Calculated properties

Crystal; System; Method; Remark; Quadrupole coupling C_Q of ¹¹⁵In [MHz]
InGaZnO4 in the amorphous state; "In atom (bonded to 5 O; 3.93 Å from the defect) at an O vacancy (charge 0; the missing O was bonded to 1 In, 1 Ga and 2 Zn; nearest metals In at 1.7 Å, Ga at 1.7 Å, Zn at 2.4 Å, Zn at 2.8 Å and In at 3.6 Å)"; HSE06 on r2SCAN geometries; "such values missed their lab check, which had only other elements; a learned potential made the glass; the sign means little, as η is near 1"; 171